Computed values

## MoTaSe₃Te (P3m1, #156), P(Te), 1 in 4
rSCAN results
density of states within about 0.4 eV of the Fermi energy: 0.399 states/eV per atom